formula & case & functional & remark & Bader charge of the attacked As [e] & Bader charge of the leaving As [e] & Bader charge of the molecule's attacking H [e] & Bader charge of the transferred H [e] \\
\hline
As$_{2}$Se$_{3}$ in the amorphous state & reaction As-As + H2 → As-H + H-As of one molecule with one As-As bond, at one 2.54 Å bond picked for a low transition state, with the attacked As bonded to 2 Se and 1 As, and the leaving As to 2 Se and 1 As at angles of 84° and 99° to the bond, in the product & r2SCAN+rVV10 & a learned potential made the glass & 0.60 & 0.59 & -0.23 & -0.25 \\